Te at the Σ5 (210)[001] symmetric tilt grain boundary in fcc Cu (one solute atom per 0.86 nm²) was studied in r2SCAN (remark: not checked against measurements), where its E_seg^FS (substitutional site in bulk Cu → as-cleaved surface site, negative = bound) equals -3.46 eV.
interfacial Mg in the Cu(111)/two-layer graphene coincidence supercell (one solute atom per 0.66 nm², matched at 12:13 surface cells, rotated by 16.1°, graphene strained by -1.5% and -1.5%) was studied in r2SCAN+rVV10 (remark: not checked against measurements; an idealized interface, with no sites tried inside the graphene), where its free-surface segregation energy from a substitutional site in bulk Cu (negative if bound) (solute on the graphene fracture surface) equals 1.57 eV.